DFT results

We ran r2SCAN meta-GGA on ZnSc12N13 (I4/m, No. 87) and found that its bulk modulus is 209 GPa.

We ran r2SCAN+U+rVV10 on V3(O2)F13 (P2_1/m, No. 11) and found that its bulk modulus is 16 GPa.

When TaNbMo2C2N2 (P3m1, No. 156) is calculated with r2SCAN meta-GGA, the bulk modulus is 349 GPa.

We ran r2SCAN meta-GGA on CsIr3Te8 (C2/m) and found that its bulk modulus is 22 GPa.